Simulation summary

Task: estimate the rVV10 result for Bi2 S2 Se1 in R$\bar{3}$m.
Answer: direction-averaged hole mass m$_{h}$ (harmonic mean) 0.380 mₑ, G$_{VRH}$ 21.89 GPa, Hill Young's modulus E$_{H}$ 55.16 GPa, elastic tensor component C$_{11}$ 86.53 GPa and elastic tensor component C$_{12}$ 27.48 GPa